First-principles data

Formula, Symmetry, Case, Theory, Remark, Result, experiment
NaPd3, I4/mmm, under biaxial strain of +3% in the (001) plane, PET-OMat-S (machine-learned potential), -, elastic strain energy 7.895 meV atom⁻¹; mean in-plane stress σ_∥ (positive = tensile) 2.402 GPa, -
SnS2O6, Pa-3, -, DFT-LDA, -, formation energy per atom -1.57 eV per atom, -
Ga5Al3Se8, P3m1, -, r2SCAN+D3(BJ), -, formation energy per atom -0.74 eV per atom, -
Hf4ZrCN4, R3m, -1% biaxial strain in the (0001) plane, DFT-LDA, -, DOS near E_F (about ±0.2 eV) 0.302 states/eV per atom, -
In4TeSe2S, P3m1, -1.2% uniaxial strain parallel to [1-100], SevenNet-l3i5+D3(BJ) (machine-learned potential), -, "elastic strain energy 0.518 meV atom⁻¹; uniaxial stress (+ tensile, − compressive) -0.452 GPa", -
Al2Se3, R3, under biaxial strain of +2.25% in the (0001) plane, r2SCAN meta-GGA, -, hole conductivity effective mass (directional harmonic mean) 1.473 mₑ; elastic strain energy 7.522 meV atom⁻¹; mean in-plane stress σ_∥ (positive = tensile) 2.063 GPa, -
Ba2SbVO6, Fm-3m, -, GGA-PBEsol, -, DOS near E_F (about ±0.2 eV) 0.562 states/eV per atom; spin polarization around the Fermi energy 99.20 %; max. atomic spin moment m_s 1.782 Bohr magnetons, -
CoAg3, Pmm2, -, SCAN, -, magnetic moment per atom 0.48 μB per atom, -
Hf3Ta, Pmm2, -, GGA-PBEsol, -, ρ_calc 14.51 g/cm^3; mean distance to the closest neighbouring atom 2.952 Å; a 2.991 Å; lattice parameter b 4.992 Å; c 5.491 Å; mean distance d_avg of the 12 nearest atoms from the Ta site 3.072 Å, -
spinel GeFe2O4, -, pressure: 6 GPa, r2SCAN meta-GGA, -, calculated VBM–CBM gap 0.00 eV, "GeFe2O4 (spinel, Fd-3m) at ambient pressure: optical gap = 2.3 eV (single crystal, approximate, optical absorption edge)"
FeO, Fm-3m, I4/mmm before relaxation, GGA-PBE, -, calculated VBM–CBM gap 0.00 eV, -
Ti2NbVO8, Cmm2, +1.2% uniaxial strain parallel to [010], GGA-PBE, "doubtful: the average over energy may be far from the value at the Fermi level itself, and can even change the other way", DOS near E_F (about ±0.4 eV) 0.371 states/eV per atom; spin polarization around the Fermi energy 81.32 %, -